DFT results

Ge(111) whose top-layer Ge atoms each carry one H, etch step (*Ge)Si(OH)3 + H(g) → *Ge• + SiH(OH)3(g) (H• breaking the last Si-Ge back bond, from the Si side), 1.25 nm² cell; r2SCAN+rVV10 (remark: this method missed its lab check on barriers; no saddle was found; semilocal DFT tends to lower or remove radicals' barriers); energy barrier from the start of the reaction path: 0.00 eV; largest cumulative energy rise from any state to a later one on the reaction and desorption pathway: 0.25 eV